{"formula": "AgGaOS", "sg": "Pmm2", "xc": "PBE+D3(BJ)", "bulk modulus [GPa]": 84}
{"formula": "ordered Sc0.6Al0.3Ga0.1N", "sg": "Amm2, orthorhombic", "xc": "PET-OMAD-S (machine-learned potential)", "bulk modulus [GPa]": 211}